First-principles data

a-InGaZnO4 at a low density of 5.53 g/cm³, O atom (bonded to 1 In, 1 Ga and 1 Zn at 1.84 to 2.06 Å), non-defective cell, melt-quench realization 1 | HSE06 on r²SCAN geometries (remark: such values missed their lab check; a learned potential made the glass; the sign means little, as η is near 1) | C_Q (e²qQ/h) of ¹⁷O -5.25 MHz